First-principles data

| Formula | Space group | Method | Shear modulus G [GPa] | Elastic modulus [GPa] |
|---|---|---|---|---|
| CuYO3 | Pnma | r2SCAN+U | 67 | 174 |
| NiP2 | Pnnm | r2SCAN | 102 | 251 |
| V2La2NaKO8 | P4/nmm | r2SCAN | 49 | 127 |
| RuZr2BaGe | P4/nmm | PBEsol | 21 | 49 |